Computed values

Compound; Space group; Functional; Remark; Result
Ti3CN2; Immm; r2SCAN; -; magnetic moment per atom 0.00 μ_B/atom
tetragonal TbNaO2; I41/amd; r2SCAN; or more; mh* along the heaviest direction 50 mₑ
TiTaSb; I4/mmm; r2SCAN; -; "maximum on-site magnetic moment 0.59 Bohr magnetons; Js 0.00 T; absolute DOS spin polarization at EF 0.00 %; min(E_non-FM) − EFM -11 meV per magnetic atom"
(211) Heusler InCu2Ce surface; -; r2SCAN; -; surface energy σ 1.19 J/m2